HSE06 gives the NbW(111) surface [Fd3̄m] (t_film = 11.1 Å) a density of states within about 0.2 eV of the Fermi level of 0.756 states/eV per atom.
r²SCAN gives a neutral H interstitial in Ti6CoGa2 [P-62m] (27-atom cell) a largest shift of a host atom of 0.054 Å.
EV93 predicts that a neutral nitrogen interstitial in TaTi₂C₂Si [P3̄m1] (48-atom simulation cell) has a density of states within about 0.4 eV of the Fermi level of 0.279 states/eV per atom.
GGA-PBEsol predicts that the Ga₂AlNP₂(100) surface [I4̄m2] (t_film = 5.5 Å) has an ionization potential of 5.09 eV.
r²SCAN predicts that Si substituting for In (next to 1 In and 3 S) in In3GaSeS3 [Pm] (1 in 12) has a lattice constant a of 4.588 Å, a lattice constant b of 3.905 Å, a lattice constant c of 10.63 Å, a mean distance from the doped site to its 4 nearest neighbours of 2.371 Å and a change in volume per atom of -3.714 %.
HSE06 predicts that a neutral indium-site vacancy (next to 3 As and 1 P) in ordered InP₀.₅As₀.₅ [Pca2₁] (32 atoms per supercell, pure elements as reference) (remark: doubtful: it includes the strain energy of another functional's geometry) has a formation energy of 3.12 eV.
OFR2 predicts that Rh substituting for Ag in Ag [Fm-3m] (1 in 27) (remark: doubtful) has a density of states within about 0.4 eV of the Fermi level of 0.270 states/eV per atom.
PET-MAD-S 1.6 (machine-learned potential) gives a silicon-for-germanium substitution in LaIr₂GeP [Cmme] (1 in every 6 substituted) a substitution energy of -0.53 eV.
r2SCAN+rVV10+SOC gives an yttrium-for-strontium substitution (12-fold site) in Sr₂Ta₂O₇ [Cmcm] (1 in every 8 substituted) a substitution energy of 0.78 eV.
r²SCAN predicts that Hf₃SiC [Cmcm] has a density of states within about 0.2 eV of the Fermi level of 0.465 states/eV per atom.
r2SCAN+SOC gives the LiAuP₂(010) surface [C2/m] (t_film = 8.0 Å) (remark: doubtful: it includes the strain energy of another functional's geometry) a surface energy of 0.78 J/m2.
r²SCAN gives the YCoRuGe₂(100) surface [I4̄m2] (t_film = 6.1 Å) a work function of 4.33 eV.
MS1 gives the (010) surface of Ag2TeS2Se [Cmc21] (4.2 Å film) a computed band gap of 1.36 eV.
EAM (force field) gives Pt2Ni2Cu5Al [C2] (remark: without LO-TO splitting) a highest zone-center phonon of 331 cm-1.
As measured, undoped Cu2ZnGeS4 (kesterite, I-4) has a band gap of 1.85 eV (direct). HSE06 predicts that an iridium-for-germanium substitution in kesterite Cu₂ZnGeS₄ (1 in every 4 substituted) has a computed widest gap near the Fermi level of 0.319 eV and a computed gap between filled and empty levels of 0.000 eV.
r²SCAN gives Ca₂Pd₂Al₄SiGe [Amm2] a mean distance from Si to its 5 nearest neighbours of 2.598 Å.
SCAN+rVV10 gives the TiMoSn(110) surface [I4/mmm] (t_film = 6.7 Å) a computed band gap of 0.00 eV.
r2SCAN+D3(BJ)-ATM gives Re substituting for In in corundum-type In2O3 [R-3c] (1 in 16) a substitution energy of 2.55 eV.
PET-OMat-S (machine-learned potential) predicts that Sr₂Cu₂BiSb [C2/m] has a formation energy of -0.59 eV/atom.
r2SCAN+rVV10 gives a cobalt-for-niobium substitution (site 2 of 2) in NbSe₂ [P6₃/mmc] (1 in every 12 substituted) a substitution energy of 2.70 eV.
r2SCAN+D3(BJ) predicts that In2Ga4Te5Se [Cm] has a mean spacing of the layers of 7.593 Å.
LDA predicts that the Ag₂AsS₃(010) surface [Imm2] (t_film = 11.4 Å) (remark: doubtful: it includes the strain energy of another functional's geometry) has a surface energy of 0.32 J/m2.
HSE12 gives the ordered Mg₀.₈Zn₀.₂Ag(110) surface [P4/mmm] (t_film = 9.2 Å) (remark: doubtful: it includes the strain energy of another functional's geometry) a surface energy of 0.90 J/m2.
HSE06 gives the ordered CdS₀.₄Se₀.₆(112̄0) surface [R3m] (t_film = 6.3 Å) a computed smallest direct gap of 2.452 eV.